Calculated properties

Q: What does HSE06 give for Ba₂Cu₂HfSe₅ (C2/m)?
A: The calculated least direct gap is 1.01 eV and the calculated band gap with spin-orbit coupling is 0.68 eV.

Q: What does r²SCAN give for BiScTe3 (R3m)?
A: The holes' distance to the next band at their edge is 0.52 eV.

Q: What does HSE06 give for Rb2LiAsO4 (Cmc21)?
A: The calculated least direct gap is 5.71 eV and the calculated band gap with spin-orbit coupling is 5.67 eV.

Task: estimate the r²SCAN result for the (211) surface of Hf5Hg3 (I4/mcm).
Answer: surface energy 1.71 J/m²

Q: What does r²SCAN give for BaMg3Ga (I4mm)?
A: The net magnetic moment is 0.00 μB per atom.

Task: estimate the r²SCAN result for V7Ga (I4/mmm) (no spin).
Answer: formation energy -0.09 eV per atom

Q: What does HSE06 give for La16Mo7O44(SeO4) (Cm)?
A: The formation energy is -2.87 eV per atom.

Task: estimate the r2SCAN+U result for Ba₃Fe₂O₆ (I4/mmm).
Answer: calculated band gap 2.09 eV